Simulation summary

hydroxylated m-HfO$_{2}$($\bar{1}$11) with terminal and bridging OH coverages of 2.3 and 2.3 nm⁻², Hf atom (in C9H24HfN3; bonded to 3 N, and to 2 O of the surface) of the adsorbed product of the step O-H* + Hf(NEtMe)4 → O-Hf(NEtMe)3* + HNEtMe, at a coverage of 0.76/nm² by r2SCAN ΔSCF on r2SCAN+rVV10 geometries (remark: its lab check passed, but had no case like this; its calibration, in a metal, may not carry over; the product may have lower forms; less sure for a transition metal in a compound) → core-level Hf 4f7/2 binding energy (from the vacuum level of the adsorbate-free surface, calibrated to one measured line) 20.63 eV
α-cristobalite SiO2(101) with 4.9 single silanols per nm², Hf atom (in C9H23HfN3; bonded to 3 N, and to 2 O of the surface) of the adsorbed product of the step O-Hf(NEtMe)3* + H → O-Hf(NEtMe)2(NMeCHMe)* + H2 (earlier: Hf(NEtMe)4 binds at O-H and loses NEtMe as HNEtMe), coverage 0.61 per nm² by r2SCAN ΔSCF on r2SCAN+rVV10 geometries (remark: its lab check passed, but had no case like this; its calibration, in a metal, may not carry over; the product may have lower forms; less sure for a transition metal in a compound) → core-level Hf 4f7/2 binding energy (from the vacuum level of the adsorbate-free surface, calibrated to one measured line) 20.62 eV